Simulation summary

crystal & space group & system & method & result \\
\hline
tetragonal Zr₂SrPbO₆ & P4/mmm, #123 & with the lattice vectors of BaSrZr₂O₆ & HSE06@PBE & theoretical lowest direct bandgap 4.451 eV \\
tetragonal Ag₆AuPd & P4/mmm, #123 & uniaxial [001] strain of -2% & DFT-PBEsol & theoretical electronic band gap 0.00 eV \\